Calculated properties

HSE06 gives Sc2CoGaGe [C2/m, #12] (under uniaxial strain of -4.5% in the [100] direction, other dimensions fixed) a density of states within about 0.2 eV of the Fermi level of 0.390 states/eV per atom.

TM gives ordered W0.5Mo0.5N [P-6m2, #187] a volume of 10 Å³/atom.

r²SCAN gives Co4PtSi5 [P4/m] (remark: doubtful: it includes the strain energy of another functional's geometry) an energy of formation of -0.3 eV/atom.

revTPSS gives Cs2IrBr5 [P4/mmm, #123] a net moment of 0.0 μB/atom.